DFT results

Compound  System  Functional  Remark  Result
reaction cyclo[CH(SiCl3)CHCHCHCH]* → (Cp)* + SiCl3* on Co/Si-terminated CoSi2(110)  -  optB88-vdW//rev-vdW-DF2  the same calculation in rev-vdW-DF2 missed its lab check  barrier height from the adsorbed reactant to the transition state 1.59 eV; ETS − E(gas-phase reactant) 0.03 eV
dissociation of adsorbed (CH3)3CN into CH3C(CH2)(CH3)N* and H* on Si-terminated t-MoSi2(112) (tetragonal)  -  r²SCAN+rVV10//rev-vdW-DF2  the same calculation in rev-vdW-DF2 missed its lab check  barrier height from the adsorbed reactant to the transition state 1.79 eV
dissociation of adsorbed CH2CHCCH2 into adsorbed CH2CHCCH and H on Rh(211)  -  RPBE//rev-vdW-DF2  -  barrier height from the adsorbed reactant to the transition state 0.43 eV
CH2OH* → HCHO* + H* on Ni/Si-terminated NiSi(111)  -  r²SCAN+rVV10//rev-vdW-DF2  the same calculation in rev-vdW-DF2 missed its lab check  barrier height from the adsorbed reactant to the transition state 0.31 eV
dissociation of adsorbed SiHBr3 into adsorbed SiBr3 and H on Mo(110)  -  rev-vdW-DF2  this method missed its lab check; it probably has a faster way to split; the saddle is mainly another motion than the bond's breaking; further bonds break past the saddle  barrier height from the adsorbed reactant to the transition state 0.21 eV; ETS − E(gas-phase reactant) -0.80 eV
reaction Ir(hfac)* → Ir* + hfac* on Ir(211)  hfac: hexafluoroacetylacetonate  RPBE//rev-vdW-DF2  the barrier may be too low, as DFT didn't follow the whole path  barrier height from the adsorbed reactant to the transition state 0.69 eV
reaction RuCp(CO)* → Ru(CO)* + (Cp)* on Ru(0001)  -  rev-vdW-DF2  this method missed its lab check; close to its periodic image, so may depend on the cell's size; DFT didn't follow the whole path  barrier height from the adsorbed reactant to the transition state 0.68 eV
dissociation of adsorbed CH2CHCHC into CHCHCHC* and H* on Si-terminated t-WSi2(112) (tetragonal)  -  RPBE//rev-vdW-DF2  the surface itself rearranges  barrier height from the adsorbed reactant to the transition state 1.54 eV
cleavage of adsorbed CCCC into CCC* and C* at the PtSi(011) surface terminated by Si atoms (Miller indices for b < a < c)  -  rev-vdW-DF2  this method missed its lab check; the surface itself rearranges  barrier height from the adsorbed reactant to the transition state 2.91 eV
H atom transfer from adsorbed SiH3OCH(CH3)2 to the Si-terminated C54-TiSi2(111) surface, leaving SiH2OCH(CH3)2*  -  optB88-vdW//rev-vdW-DF2  the same calculation in rev-vdW-DF2 missed its lab check  barrier height from the adsorbed reactant to the transition state 0.13 eV; ETS − E(gas-phase reactant) -0.59 eV
the reaction C2H5* → CH3* + CH2* on Si-terminated MnP-type RhSi(011) (axes b < a < c)  -  optB88-vdW//rev-vdW-DF2  the same calculation in rev-vdW-DF2 missed its lab check  barrier height from the adsorbed reactant to the transition state 2.29 eV
surface decomposition of SiCl2* to SiCl* + Cl* on the Si termination of NiSi2(111)  -  rev-vdW-DF2  this method missed its lab check  barrier height from the adsorbed reactant to the transition state 0.19 eV; ETS − E(gas-phase reactant) -1.57 eV
reaction Mo((CH3)3CN)2(NH)* → Mo((CH3)3CN)(NH)* + (CH3)3CN* on Mo/N-terminated β-Mo2N(001)  -  r²SCAN+rVV10//rev-vdW-DF2  the same calculation in rev-vdW-DF2 missed its lab check; the program warned about an electronic state  barrier height from the adsorbed reactant to the transition state 1.20 eV
surface reaction Al(N(CH3)2)3Cl(ads) → Al(N(CH3)2)3(ads) + Cl(ads) on aluminum-terminated γ-TiAl(110)  -  optB88-vdW//rev-vdW-DF2  the same calculation in rev-vdW-DF2 missed its lab check  barrier height from the adsorbed reactant to the transition state 0.98 eV
reaction cyclo[CCHCHCHCH]* → cyclo[CCCHCHCH]* + H* on Si-terminated TaSi2(10-12)  -  r²SCAN+rVV10//rev-vdW-DF2  the same calculation in rev-vdW-DF2 missed its lab check  barrier height from the adsorbed reactant to the transition state 1.00 eV
reaction Ti(N(CH3)2)Cp(NH)* → Ti(N(CH3)2)(Cp)* + NH* on N/Ti-terminated TiN(100)  -  RPBE//rev-vdW-DF2  -  barrier height from the adsorbed reactant to the transition state 2.35 eV
acetylacetonate release SiCl2OC(CH3)(CHC(CH3)(O))* → acac* + SiCl2* on mixed Co/Si-terminated CoSi(100)  acac: acetylacetonate  r²SCAN+rVV10//rev-vdW-DF2  the same calculation in rev-vdW-DF2 missed its lab check; the slab's lower magnetic state isn't used  barrier height from the adsorbed reactant to the transition state 0.75 eV